DFT results

Compound & Symmetry & System & Method & Result \\
\hline
Cu3AsS4 & P-43m, cubic & - & HSEsol & density of states within about 0.4 eV of the Fermi level 0.126 states/eV per atom \\
Pt8Al & I4/mmm & (100) surface, 8.3 Å film & HSE06 & calculated band gap 0.00 eV \\